DFT results

The (10-10) surface of TiIr3 (P63/mmc) (9.5 Å film) was studied in r2SCAN+SOC, where its vacuum work function equals 4.43 eV. tetragonal Sc5AuCu4(101) (P4/mmm) (film thickness 12.7 Å) was studied in r2SCAN+D3(BJ), where its surface energy γ equals 1.97 J m-2. A substitutional Nb impurity at the Zr site in rhombohedral Y3Zr3TaN8 (R-3m) (site fraction 1/12) was studied in SG4, where its density of electronic states g(E) within roughly 0.4 eV on either side of the Fermi level equals 0.172 states/eV per atom. Within PET-OMAD-S (machine-learned potential), tetragonal Ca4Sb2N (I4/mmm) is found to have an E_form of -1.05 eV per atom. Within vdW-DF2, trigonal CsPbTlBr6(11-20) (P312) (film thickness 15.1 Å) is found to have an E_vac − E_VBM of 6.92 eV. Within DFT-LDA, hexagonal ZrNiCuAl (P-6m2) is found to have a density of electronic states g(E) within roughly 0.2 eV on either side of the Fermi level of 0.638 states/eV per atom. Neutral antisite As on the Rh sublattice (12-fold site) in hexagonal SrRh6As4 (P-6m2) (supercell size: 33 atoms) was studied in DFT (PBEsol), where its density of electronic states g(E) within roughly 0.4 eV on either side of the Fermi level equals 0.477 states/eV per atom. Within DFT (PBEsol), α-NbPt3(100) (film thickness 9.1 Å) is found to have a surface energy γ of 2.13 J m-2. tetragonal NbVMn2(110) (P4/mmm) (film thickness 8.3 Å) was studied in DFT-LDA (remark: doubtful), where its magnetization M equals 0.16 Bohr magnetons per atom. A sheet of trigonal PtSnMoS6 (P312) (number of layers: 2) was studied in HSE12s, where its calculated energy band gap equals 0.37 eV. HfZrS6 (Pm) was studied in PET-MAD-S 1.6+D3(BJ) (machine-learned potential), where its bulk modulus K equals 39 GPa. monoclinic YSc2Hf3N6 (C2/m) was studied in DFT-LDA, where its density of electronic states g(E) within roughly 0.4 eV on either side of the Fermi level equals 0.237 states/eV per atom. Within HSE06 hybrid DFT, a neutral vacant Ba site in rhombohedral Ba2SrZn2Ga2 (R-3m) (supercell size: 28 atoms) is found to have a density of electronic states g(E) within roughly 0.4 eV on either side of the Fermi level of 0.687 states/eV per atom. Within DFT (PBEsol), trigonal AuAl (P-31m) is found to have a density of electronic states g(E) within roughly 0.4 eV on either side of the Fermi level of 0.209 states/eV per atom. La2GaAl4Si (Amm2) was studied in optB88-vdW (remark: doubtful), where its density of electronic states g(E) within roughly 0.4 eV on either side of the Fermi level equals 0.299 states/eV per atom. Within HSE06 hybrid DFT, a substitutional Ba impurity at the La site in cubic CaLaPdCu (F-43m) (site fraction 1/8) (remark: doubtful) is found to have a substitution energy of 0.71 eV. Within DFT (PBEsol), LaIr2Al3 (Cmcm) is found to have a Debye temperature ΘD from the average sound velocity of 308.3 K. Within MS1, monoclinic Mg2Ir3Zn6 (C2/m) (remark: doubtful: it includes the strain energy of another functional's geometry) is found to have an E_form of -0.21 eV per atom. Within DFT-LDA, the (110) surface of CoNiAs (F-43m) (9.5 Å film) is found to have a density of electronic states g(E) within roughly 0.2 eV on either side of the Fermi level of 0.671 states/eV per atom. A (110) film of TiNbMnRu (about 9 Å thick, with Co for the outermost Mn) was studied in DFT (PBEsol), where its nearest-neighbor distance averaged over all atoms equals 2.533 Å, its separation of the outermost nuclei along the surface normal equals 6.553 Å and its distance from a substituent to the closest unsubstituted atom of the slab equals 2.406 Å. hexagonal Y2AsSb(11-20) (P63/mmc) (film thickness 10.4 Å) was studied in r2SCAN meta-GGA, where its density of electronic states g(E) within roughly 0.2 eV on either side of the Fermi level equals 0.174 states/eV per atom. Within r2SCAN+rVV10, orthorhombic NiAgIn2 (Imm2) is found to have a volume per atom of 18.5 Å³/atom. A substitutional Ni impurity at the Nb site in rhombohedral perovskite KNbO3 (25% Ni-doped) was studied in r2SCAN meta-GGA (remark: doubtful), where its net spin magnetisation per cell equals 1 Bohr magnetons. Within DFT-LDA, hexagonal Ba4Rh2AuZn(11-20) (P-6m2) (film thickness 4.5 Å) (remark: doubtful: it includes the strain energy of another functional's geometry) is found to have a surface energy γ of 0.80 J m-2.